compound	case	method	remark	quadrupole coupling C_Q of ²H [MHz]	field-gradient asymmetry η
low-density a-InGaZnO4 (ρ = 4.75 g/cm³)	H atom (neighbours In at 1.76 Å (which has 4 O); nearest O at 2.71 and 2.75 Å) at interstitial H (charge -1; as H on metal; nearest metals In at 1.8 Å, Ga at 2.7 Å, Zn at 2.8 Å, Ga at 3.1 Å and In at 3.3 Å)	LAK on r2SCAN geometries	such values missed their lab check, which had only other elements; a learned potential made the glass; usually not the lowest form at this charge	0.055	0.11